x = 1.75 composition of a-SiOₓ modeled by Si40O70, reaction Si-O + HCl → Si-Cl + H-O of one molecule with one Si-O bond, 3-bond average, typical sites | rev-vdW-DF2 on r²SCAN+rVV10 geometries (remark: the same calculation in r2SCAN+rVV10 missed its lab check on reaction energies; the glass is a bond-switching model) | reaction energy relative to the gas-phase molecule and the pristine glass (negative = exothermic): 1.04 eV
amorphous In2O3, O atom (bonded to 4 In; 3.01 Å from the defect) (the higher in shift of 2 such) at an O vacancy holding one H (charge +1; as H on metal; the missing O was bonded to 4 In; nearest metals In at 2.3 Å, In at 2.4 Å, In at 2.5 Å, In at 2.5 Å and In at 3.0 Å) | r2SCAN meta-GGA (remark: not checked against measurements; a learned potential made the glass; without the cell's charged background, about 0.2 eV higher per unit of positive charge; with the core hole its sign may differ) | ΔEB(O 1s, initial state) with respect to the pristine-film O average: 0.39 eV | initial-state contribution to the O 1s binding energy shift, referenced to the same atom with no defect present: -0.06 eV
gas-phase dissociation YEt2(NH2)⁻ (rearranged) → YEt2⁻ (rearranged) + NH2 | ωB97M-V//ωB97X-D3(BJ) (remark: not checked against measurements) | D(0 K): 3.83 eV
InMe3 adsorbed on bare tetragonal W2N(001), of the β-Mo2N type, coverage 0.68 per nm², reacted: split into InCH3 (on W) and 2 × CH3 (on W), 2 In-C bonds opened | r²SCAN+rVV10 (remark: the surface is metastable, as it has a lower form) | shortest interfacial In-W bond, adsorbate In to substrate W: 2.87 Å | shortest interfacial C-W bond, adsorbate C to substrate W: 2.17 Å | shortest interfacial H-W bond, adsorbate H to substrate W: 2.03 Å
non-crystalline In–Ga–Zn oxide with [In]:[Ga]:[Zn] = 1:3:2, O atom (bonded to 1 Ga and 2 Zn; 3.44 Å from the defect) at an O vacancy with one H 3.6 Å away (charge -1; as H on metal; the missing O was bonded to 1 Ga and 3 Zn; the metals nearest to the vacant site are Zn at 1.2 Å, Ga at 1.6 Å, Zn at 2.4 Å, Ga at 3.0 Å and Ga at 3.5 Å) | HSE06 on r²SCAN geometries (remark: such values missed their lab check; a learned potential made the glass; metals trap two of the electrons, and in HSE06 such forms are almost never as stable as charge +1) | ¹⁷O quadrupole coupling constant (C_Q): 5.43 MHz
non-crystalline In–Ga–Zn oxide with [In]:[Ga]:[Zn] = 1:4:1, Ga atom (bonded to 4 O; 2.76 Å from the defect) at interstitial H (charge -1; as a hydroxyl; nearest metals Ga at 2.4 Å, Zn at 2.5 Å, Ga at 2.8 Å, In at 2.8 Å and Zn at 3.0 Å) | r2SCAN meta-GGA (remark: not checked against measurements; a learned potential made the glass; metals trap two of the electrons, and in HSE06 such forms are almost never as stable as charge +1; without the cell's charged background, about 0.2 eV higher per unit of positive charge; with the core hole its sign may differ) | ΔEB(Ga 1s, initial state) with respect to the pristine-film Ga average: -0.01 eV | initial-state contribution to the Ga 1s binding energy shift, referenced to the same atom with no defect present: 0.05 eV
Si–Si cleavage step in silicon wet etching by aqueous HF2⁻ with NH4⁺ (cluster model SiH2(OH)-SiH3), 3 extra explicit H2O, [preassociated etchant] = 1 M, associative mechanism | PBE0-D3(BJ)/SMD//B3LYP-D4 (remark: this method missed its lab check) | relative Gibbs energy of the post-reaction complex (25 °C, separated reactants as zero): -85.1 kJ mol⁻¹
free-standing fluorite (Fm-3m) CeO2(100) slab with 6 cation layers, 1 HCl adsorbed on each surface per 29 Å² cell | one-shot HSE06 on r²SCAN+rVV10 orbitals and geometries (remark: not checked against measurements; sensitive to the arrangement of H) | Δ(E_vac − E_VBM) relative to the bare film (bulk VBM, mean of the two faces): 0.64 eV
non-crystalline In–Ga–Zn oxide with [In]:[Ga]:[Zn] = 2:1:3, O atom (bonded to 2 In and 1 Zn; 3.79 Å from the defect) at interstitial H (charge -1; as a hydroxyl; nearest metals Zn at 2.4 Å, Zn at 2.5 Å, Ga at 2.5 Å, In at 2.8 Å and Ga at 3.0 Å) | LAK on r²SCAN geometries (remark: such values missed their lab check; a learned potential made the glass; metals trap two of the electrons, and in HSE06 such forms are almost never as stable as charge +1; includes a lasting rearrangement of the glass) | ¹⁷O quadrupole coupling constant (C_Q): 4.78 MHz
rhombohedral YOF, Er_Y | HSE06 hybrid DFT (remark: the carriers may be the host's own; a further charge may be stable) | maximum stable charge state, q_max: 0.00 e
amorphous SiO2 with 4.1 F per nm², O atom (bonded to H and P; donating an H bond to O) of intact adsorbed BuPO3H2, coverage 0.69 per nm² | r²SCAN ΔSCF on r²SCAN+rVV10 geometries (remark: its lab check passed, but had no case like this; one small patch, and a learned potential made the glass; the surface is metastable, as it has a lower form) | O 1s core ionization energy (relative to the vacuum level of the surface with no adsorbate, calibrated using one experimental peak): 539.81 eV | O 1s relative binding energy (substrate line set to zero): 1.01 eV | initial-state term of ΔEB(O 1s) relative to the substrate line: 0.95 eV | final-state component of the O 1s CLS (referenced to the substrate line): 0.06 eV
I/NiSi2(111) (adatom, Si-terminated surface, preadsorbed CH2CHCH2 at 5.2 nm⁻²), 1.15 nm² surface supercell | rev-vdW-DF2 (remark: this method missed its lab check on clean surfaces; the surface itself rearranges; the layer has a lower arrangement that the search missed; the search may have missed a lower arrangement of the layer) | ΔE_ads (negative for stable adsorption): -2.16 eV | coverage-induced change in adsorption energy from the clean surface (positive if weaker): 0.36 eV